Calculated properties

Calculations on Hf-doped Sr2TiO4 (Ruddlesden-Popper phase, 2 Ti replaced per 4 formula units) (lowest arrangement found, stress-free, space group P21/c, the ideal Ruddlesden-Popper cell's axes a ≤ b, single domain at 0 K and fixed strain) with PBEsol (remark: the same calculation in r2SCAN+rVV10 missed its lab check) yield an orientationally averaged static dielectric constant of 31.5, an ε_a(0) of 38.1, a static dielectric constant along b of 38.1 and a static ε_r along c of 18.3.